Computed values

| Compound | Symmetry | Case | Functional | Remark | Result |
|---|---|---|---|---|---|
| BiSb3Se6 | No. 31 | - | HSE06+D3(BJ) | - | volume 25.8 A^3/atom |
| Cu2AlBS4 | No. 82 | +1.6% biaxial strain in the (001) plane, other dimensions held | r²SCAN | without LO-TO splitting | maximum zone-center phonon frequency (no LO-TO splitting) 579 cm⁻¹ |
| In2AsSb | No. 166 | - | PET-OMAD-S (machine-learned potential) | - | E_f -0.03 eV atom⁻¹ |
| Ga2AlN2P | Imm2 | - | optB88-vdW | doubtful: the gap is so narrow that the bands may be inverted | hole effective mass (harmonic mean over directions) 0.448 m_0 |